Calculated properties

beta-gallium sesquioxide, point defect Sr(Ga), charge +1, spin 1, on the Ga site with 6 O at a mean 2.00 Å, about Cs symmetry, nucleus: O with 3 Ga at 1.87 to 2.08 Å, 2.36 Å from the atom with the most spin, mean of 2 alike by HSE06 (remark: a lower, rearranged state exists) => ¹⁷O isotropic hyperfine coupling constant -35.2 MHz, axial component of the ¹⁷O hyperfine tensor, (A∥ − A_iso)/2 -27.3 MHz, local spin population from Voronoi analysis 0.332 electrons, net s-electron spin within the atom's projector augmented-wave sphere 0.011 electrons, p contribution to the site's PAW-sphere spin magnetisation 0.287 electrons